Task: estimate the HSE06@PBE result for SnSi₃O₈ (space group Fmm2).
Answer: theoretical minimum direct energy gap 5.409 eV

Task: estimate the rSCAN result for YCl3 (space group P63/m) (remark: doubtful).
Answer: direction-averaged hole mass mh (harmonic mean) 2.156 m₀